According to RPBE ΔSCF on r2SCAN+rVV10 geometries, a surface Co atom (bonded to 9 Co, and to Si and I of the adsorbate; 0.1 Å above the adsorbate-free surface's top heavy atom; one of 2 alike) beside reacted SiI4 (split into Si (on Co) and 4 × I (on Co)) on pristine cobalt (0001) substrate (surface coverage 1.19 nm⁻²) (remark: its lab check passed, but had no case like this; its calibration, in a metal, may not carry over; other products may be lower; about the mean of a spin-split line) has a core-level Co 2p3/2 binding energy (from the Fermi level, calibrated to one measured line) of 778.13 eV. According to PBEsol ΔSCF on r2SCAN+rVV10 geometries, a Co atom (in C2CoNO3; bonded to 2 C and N, and to 2 Ir of the surface) of reacted Co(CO)3(NO) (split into C2CoNO3 (on Ir) and CO (on Ir)) on pristine iridium (111) substrate (surface coverage 0.98 nm⁻²) (remark: its lab check passed, but had no case like this; its calibration, in a metal, may not carry over; other products may be lower; less sure for a transition metal in a compound) has a core-level Co 2p3/2 binding energy (from the Fermi level, calibrated to one measured line) of 778.95 eV. According to HSE06 ΔSCF on r2SCAN+rVV10 geometries, a Co atom (in C12H10Co2O6; bonded to 6 C) of reacted dicobalt hexacarbonyl tert-butylacetylene (rearranged) on clean AlN(10-10) slab (surface coverage 0.59 nm⁻²) (remark: its lab check passed, but had no case like this; its calibration, in a metal, may not carry over; other products may be lower; less sure, as electrons probably drifted into a level that the hole pulls down; less sure for a transition metal in a compound) has a core-level Co 2p3/2 binding energy (from the vacuum level of the adsorbate-free surface, calibrated to one measured line) of 786.16 eV. At the r2SCAN ΔSCF on r2SCAN+rVV10 geometries level, a Co atom (in C6H5CoO; bonded to 6 C, and to 2 Pt of the surface) of the adsorbed product of the step CoCp(CO)2 → Co(C5H5)(CO)* + CO* on pristine platinum (111) substrate (surface coverage 0.94 nm⁻²) (remark: its lab check passed, but had no case like this; not fully relaxed in its magnetic state; its calibration, in a metal, may not carry over; the product may have lower forms; less sure for a transition metal in a compound) shows a core-level Co 2p3/2 binding energy (from the Fermi level, calibrated to one measured line) of 778.63 eV. At the RPBE ΔSCF on r2SCAN+rVV10 geometries level, a surface Co atom (bonded to 7 Si, and to Hf of the adsorbate; 0.6 Å below the adsorbate-free surface's top heavy atom; one of 3 alike) beside intact adsorbed HfCp(NMe2)3 on bare CoSi2(111), ending in a Si-Co-Si trilayer (coverage 0.91 per nm²) (remark: its lab check passed, but had no case like this; partly dissociated, with a bond stretched by over 18%; its calibration, in a metal, may not carry over) shows a core-level Co 2p3/2 binding energy (from the Fermi level, calibrated to one measured line) of 778.46 eV.